Simulation summary

When Ba2ThZr4N8 in I4mm is calculated with r²SCAN, the net magnetic moment μ is 0.00 μ_B/atom.
When CrRhSn2 in P4/mmm is calculated with r²SCAN, the net magnetic moment μ is 0.00 μ_B/atom.
When HfVO4 in I4_1/a is calculated with r²SCAN, the net magnetic moment μ is 0.17 μ_B/atom.
When HfCuAg2 in Fm-3m is calculated with r²SCAN, the net magnetic moment μ is 0.00 μ_B/atom.